Calculated properties

formula; space group; case; functional; enthalpy of formation [eV atom⁻¹]; measured
ScIn3O6; Ibca, no. 73; -; r²SCAN; -2.33; -
Mg3RuO5; Pmn21, no. 31; -; r²SCAN; -2.34; -
HfGa; C2/c, no. 15; spin polarisation off; r²SCAN; -0.51; -
SrAlO2F; P1; -; r²SCAN; -3.51; -
Bi2NiHfO6; Pc, no. 7; -; r2SCAN+U+rVV10; -2.07; -
SrNiAg; P21/m, no. 11; -; r²SCAN; -0.10; -
Ac2FeAlO6; R-3; -; r2SCAN+U; -3.26; -
LiCuO2; I41/a; -; r2SCAN+U; -1.20; -
BaCuTiTe3; Cmcm; -; GGA-PBEsol; -0.86; -
NaV4O8; P41, no. 76; -; r2SCAN+U; -2.44; -
Sc6Ir2B; P21/c, no. 14; spin polarisation off; r²SCAN; -0.57; -
TiO(NO3)2; P-3, no. 147; -; r2SCAN+rVV10; -0.92; -
LaCo2F7; Cm; -; r2SCAN+U; -3.09; -
S; Pa-3; -; r2SCAN+D4; 0.06; S (monoclinic β, P21/c): formation enthalpy = 0.3 kJ/mol (relative to rhombic sulfur)
K2SiAs2; Ibam, no. 72; -; r2SCAN+rVV10; -0.58; -
K2NaP; P63/mmc; -; r²SCAN; -0.41; -
Zn6Mn2As2Te5; P42/nmc; -; r2SCAN+rVV10; -0.46; -
BiRuO4; Pna21, no. 33; -; r2SCAN+rVV10; -1.25; -
CdTe; Pnma; -; r2SCAN+rVV10; -0.44; CdTe (zincblende, F-43m): formation enthalpy = -0.479 eV/atom
Y2Ni2S5; Cmcm, no. 63; -; r2SCAN+rVV10; -1.45; -
Ta3Nb2Ir15; P4/mmm; -; r²SCAN; -0.72; -
HoMnFeSiC; C2/m; -; r²SCAN; -0.50; -
SmMo2Fe10; Immm, no. 71; -; r²SCAN; 0.08; -
Mn2O3; Fdd2, no. 43; -; r2SCAN+U; -1.95; Mn2O3 (phase not stated): formation enthalpy = -959.8 kJ/mol (298 K)
Sr2Al2O5; Pbca; -; r²SCAN; -3.24; -
K3Ir2O6F3; R-3c, no. 167; -; r²SCAN; -1.48; -
Na2Se2O7; Pnma, no. 62; -; HSE; -1.06; Na2Se2O7 (phase not stated): formation enthalpy = -1320.2 kJ/mol (298.15 K, neutralisation calorimetry)
KCoO2; I-42d; -; r²SCAN; -1.46; -
GaSiO2; P-6m2; -; r²SCAN; -2.11; -
Nb7Ge; Pmna, no. 53; -; r²SCAN; -0.19; -
E-phase TiNiSi; -; -; r²SCAN; -0.87; -
RuTaO5; P2/m, no. 10; -; r2SCAN+rVV10; -1.99; -